| formula | symmetry | theory | result |
|---|---|---|---|
| Ba6P3O | Cmc21 | r2SCAN+rVV10 | shear modulus G 10.4 GPa; elastic modulus 27.9 GPa; Poisson's ratio (μ) 0.34; calculated density 4.29 g/cc; bulk modulus −V(∂P/∂V) 29.6 GPa; universal anisotropy factor AU 1.3 |
| orthorhombic Y5RuAg2 | Pbam | r²SCAN | ρλ along the worst axis 34.4 ×10⁻¹⁶ Ω m² |
| monoclinic Li2YbGeO2S2 | C2 | r²SCAN | mean Li Bader volume 3.4 Å³; mean Yb Bader volume 16.8 Å³; mean Ge Bader volume 10.2 Å³; mean O Bader volume 17.0 Å³; mean S Bader volume 28.7 Å³ |
| U2Mn2C3 | C2/m | r²SCAN | mean U Bader volume 17.4 Å³; mean Mn Bader volume 9.4 Å³; mean C Bader volume 10.4 Å³ |